First-principles data

According to DFT (PBEsol), BaAuZn2Ga (Imm2) has an energy of formation of -0.37 eV per atom.